Computed values

LaPt4 (I4/mmm) by LAK -> mean atomic volume 20.4 Å³ per atom